{"formula": "gaseous Cr(CO)5(NCMe)⁺", "case": "doublet, cation of: (acetonitrile)pentacarbonylchromium", "xc": "ωB97X-D3(BJ)", "r(Cr-C) (center to ligand) [angstrom]": 1.982, "distance between the chromium and nitrogen atoms [angstrom]": 2.060, "smallest C–Cr–C bond angle [°]": 85, "widest C–Cr–C angle [°]": 179, "smallest angle subtended at chromium by its carbon and nitrogen neighbours [°]": 89, "widest C–Cr–N angle [°]": 180}